Simulation summary

compound  space group  system  method  remark  result  measured
orthorhombic PbSnTe2  Pmm2, orthorhombic  -  r2SCAN meta-GGA  -  average volume per atom 34.1 Å3/atom  -
monoclinic CeHf3Si4  Pm, monoclinic  +1% strain applied along the [100] axis  DFT (PBEsol)  doubtful  DOS within ~0.2 eV of E_F 0.670 states/eV per atom  -
rhombohedral ordered In0.5GaAl0.5O3  R3, rhombohedral  -0.75% strain applied along the [1-100] axis  SevenNet-0 (machine-learned potential)  -  average volume per atom 10.5 Å3/atom  -
monoclinic Ni3Ga2Sn2  Cm, monoclinic  +1% strain applied along the [100] axis  PW91  -  calculated energy gap 0.00 eV  -
monoclinic B6P3AsSb2  Pm, monoclinic  -  revPBE  -  average electron effective mass 0.30 m₀  -
InAlC  F-43m  -  PBE+D3  doubtful  average v_F 10.59 10⁵ m/s  -
orthorhombic Ga2AlAs3  Imm2, orthorhombic  -1% isotropic strain within the (001) plane  DFT (PBEsol)  -  calculated lowest direct bandgap 0.933 eV  -
CuPt-ordered Ga0.5Al0.5As  R3m, rhombohedral  -  PBE+D3(BJ)  -  average volume per atom 22.9 Å3/atom  -
tetragonal LiCuZr4Sb6  I-42m, tetragonal  -3% strain applied along the [110] axis  DFT (PBEsol)  -  unit cell dimension a 5.491 Å; c-axis lattice parameter 17.19 Å; density ρ 7.481 g/cm³; average nearest-neighbor distance ⟨d_NN⟩ 2.847 Å; shortest Li–X distance (X in the first shell) 2.747 Å; longest Li–X distance (X = first-shell neighbor) 3.066 Å  -
orthorhombic NbTi2Al6  C222, orthorhombic  -  r2SCAN meta-GGA  -  unit cell dimension a 4.981 Å; unit-cell edge length b 8.630 Å; c-axis lattice parameter 6.977 Å; density ρ 3.881 g/cm³; average nearest-neighbor distance ⟨d_NN⟩ 2.710 Å  -
monoclinic ordered Cd0.5Zn0.5WO4  P2, monoclinic  under biaxial strain of -3% in the (001) plane, other dimensions fixed  DFT (PBEsol)  -  elastic strain energy 22.96 meV per atom; average in-plane stress (tensile positive) -10.83 GPa  -
3C-germanium carbide  -  -  GW (G0W0@PBEsol)  -  calculated lowest direct bandgap 4.378 eV  -
monoclinic copper(II) bromide (CuBr2)  C2/m, monoclinic  -0.8% isotropic strain within the (001) plane  DFT-LDA  -  DOS within ~0.2 eV of E_F 0.664 states/eV per atom; average v_F 3.514 10⁵ m/s  -
orthorhombic BVO (BiVO4)  Cmmm, orthorhombic  -  mBJ  -  calculated lowest direct bandgap 0.540 eV  -
Mg3ZnO4  P4/mmm  -  DFT (PBEsol)  -  E_form -2.43 eV per atom  -
Ga3PAs2  P3m1  -1% uniaxial strain along [1-100]  DFT (PBEsol)  -  average volume per atom 21.6 Å3/atom  -
hexagonal ReSSe  P-6m2, hexagonal  -  SCAN  doubtful: it includes the strain energy of another functional's geometry  E_form -0.14 eV per atom  -
tetragonal ZnSn3O4  P4mm, tetragonal  -  PBE+D3(BJ)  -  hole conductivity effective mass (directional harmonic mean) 0.917 m₀  -
ordered GaSe0.25S0.75  -  sheet, uniaxial ΔL/L_0 = -1.6% along the in-plane direction orthogonal to a shortest lattice vector  r2SCAN meta-GGA  -  in-plane transverse strain 0.435 %  -
tetragonal Fe2Co3Pt3  P-4m2, tetragonal  under uniaxial strain of +2.4% in the [001] direction, other dimensions fixed  DFT (PBEsol)  -  net spin moment 1.53 Bohr magnetons per atom  -
tetragonal ordered Na0.5Li0.5CuSe  P4mm, tetragonal  -  WC  -  average volume per atom 17.6 Å3/atom  -
monoclinic InCu7O4  C2/m, monoclinic  under biaxial strain of +2.25% in the (001) plane, other dimensions fixed  r2SCAN meta-GGA  -  calculated lowest direct bandgap 0.841 eV  -
wurtzite aluminum arsenide  P63mc, hexagonal  -  DFT (PBEsol)  -  calculated lowest direct bandgap 1.680 eV  AlAs (F-43m): smallest direct gap = 3.01 eV (300 K)
orthorhombic Sc3CoB2C2  Imm2, orthorhombic  +1% isotropic strain within the (010) plane  DFT (PBEsol)  -  DOS within ~0.2 eV of E_F 0.639 states/eV per atom; elastic strain energy 1.558 meV per atom; average in-plane stress (tensile positive) 2.165 GPa  -
monoclinic Nb3Ag  P2/m, monoclinic  -  PET-OMAD-S (machine-learned potential)  -  min. optical phonon freq. at Γ (imag. as negative) 70.14 cm⁻¹  -
trigonal Ga5AlSb6  P3m1, trigonal  +0.75% isotropic strain within the (11-20) plane  PET-OMAD-S+D3(BJ) (machine-learned potential)  -  average volume per atom 27.9 Å3/atom  -
tetragonal sodium indium tungstate (NaInW2O8)  I-4, tetragonal  -  DFT (PBEsol)  doubtful: it includes the strain energy of another functional's geometry  E_form -2.03 eV per atom  -
tetragonal SnSi2  I4/mmm, tetragonal  -  DFT (PBEsol)  doubtful: it includes the strain energy of another functional's geometry  E_form 0.30 eV per atom  -
WC-type tantalum carbide  -  -  PET-OMAD-S (machine-learned potential)  -  E_form -0.25 eV per atom  TaC (Fm-3m): formation enthalpy = -144.1 kJ/mol (298 K)
Na  Im-3m  -  MS2  -  DOS within ~0.2 eV of E_F 0.475 states/eV per atom; average v_F 10.47 10⁵ m/s  -
Sb2AsPF  C2/m  +2% biaxial strain in the (001) plane  PBE+D3(BJ)  -  longest As–X distance (X = first-shell neighbor) 2.732 Å; perpendicular strain ε_⊥ along the (001) normal -1.452 %  -
MgGeO2  Amm2  at 10 GPa  HSE06@PBE  -  calculated energy gap 1.56 eV  -